Calculated properties

| Formula | Space group | System | Functional | Remark | Isotropic ¹¹B hyperfine coupling constant [MHz] | b(¹¹B) (A∥ = a + 2b) [MHz] |
|---|---|---|---|---|---|---|
| boron nitride | No. 216 | antisite B on the N sublattice, charge +3, spin 1/2, about C1 symmetry, nucleus: B with 4 N at 1.53 to 1.61 Å, 2.32 Å from the atom with the most spin | r2SCAN on HSE06 geometries | this charge is never the stable one; in a test radical the isotropic part was over 25% off the all-electron value | 15.0 | 1.45 |